First-principles data

| Formula | Case | Method | Remark | Generalised stacking-fault enthalpy measured from the AbA BcB registry [meV per unit cell] | vdW gap d_vdW (atomic plane to atomic plane) [angstrom] | Electrostatic potential jump from the vacuum below to the vacuum above [mV] |
|---|---|---|---|---|---|---|
| a parallel bilayer of H-MoTe2 with its upper layer shifted 5/12 of the cell's long diagonal from AbA AbA stacking | under a vertical pressure of 8 GPa, sites lettered from the bottom, anions in capitals, AbA BcB is at 1/3 | r2SCAN+rVV10 | not checked against measurements | 46.51 | 2.977 | -92.4 |